PBEsol on HSE06 geometries predicts that hydrogen in an interstitial position complexed with magnesium-site sodium in B1 magnesia (charge -1, spin 1/2, about C3v symmetry, nucleus: Mg with 6 O at 2.05 to 2.11 Å, 3.55 Å from the atom with the most spin, mean of 3 alike) (remark: this charge is never the stable one; the isotropic part lacks core polarization) has an isotropic ²⁵Mg hyperfine coupling a of -1.08 MHz and an axial ²⁵Mg hyperfine coupling b (A∥ = a + 2b) of -0.14 MHz.